Simulation summary

Calculations on Se-site As (AsSe) in NaCl-type calcium monoselenide (1 in 16) with LDA (remark: doubtful: the moment doesn't fit the electron count, so bands are partly filled on this k-mesh) yield a calculated maximum bandgap in the neighbourhood of the Fermi energy of 1.815 eV and a calculated E_LUMO − E_HOMO of 0.000 eV. In the lab, undoped CaSe (NaCl type, Fm-3m) shows a band gap of 3.85 eV (single crystal, 2 K, indirect, X conduction band to Gamma valence band).
Calculations on a (010) slab of AlGaInP3 (Cm) (3.9 Å film) with PBE (remark: doubtful: it includes the strain energy of another functional's geometry) yield a surface formation energy of 0.58 J/m^2.
With PBE0@PBE, we obtain for the (001) surface of orthorhombic BaBr2 (Pnma) (9.9 Å film) a calculated minimum direct band gap of 6.485 eV.
With PBE+D3, we obtain for MgCdInGa3O8 (R3m) (remark: doubtful) a hole effective mass (harmonic mean over directions) of 1.253 mₑ.
Calculations on a (001) slab of rutile tin(IV) oxide (6.4 Å film) with PBE0@PBE yield an electron affinity (EA) of 5.58 eV. Measurements on SnO2 (P42/mnm) find an electron affinity of 4.8 eV.
Calculations on a neutral Se vacancy in Y2TeSe (R-3m) (28-atom cell) with WC yield a near-Fermi-level density of states (DOS, window half-width ≈ 0.4 eV) of 0.522 states/eV per atom.
Calculations on CuO6Si2Zn (Cm) with PBEsol yield a net spin moment of 0.10 μB/atom.
With LDA, we obtain for C15 Laves phase BaPd2 (Fd-3m) a near-Fermi-level density of states (DOS, window half-width ≈ 0.4 eV) of 0.302 states/eV per atom.
Calculations on AsClTi (P3m1) with PBE+D3(BJ) yield a formation enthalpy of -0.92 eV atom⁻¹.
Calculations on Co3LaNi2 (Cmmm) with LDA (remark: doubtful: it includes the strain energy of another functional's geometry) yield a ΔH_mix relative to LaNi5 (P6/mmm) and LaCo5 (P6/mmm) of 21.83 meV/atom.
With r2SCAN+D3(BJ), we obtain for a sheet of BiSbSTe2 (R3m) (2 layers) an electron effective mass m* of 0.10 mₑ.
Calculations on the (101) surface of RbInTe2 (I4/mcm) (5.6 Å film) with PBEsol yield an electron affinity (EA) of 2.54 eV.